First-principles data

crystal  symmetry  functional  work function Φ [eV]
(102) anti-ThCr2Si2-type La2BiO2 surface  -  r2SCAN meta-GGA  3.07
(01-11) Re6OsIr surface  #164  r2SCAN meta-GGA  5.09